{"formula": "CH₇Ga₃O", "sg": "P1̄", "xc": "HSE06+D3(BJ)", "remark": "doubtful: it includes the strain energy of another functional's geometry", "heat of formation [eV atom⁻¹]": 0.14}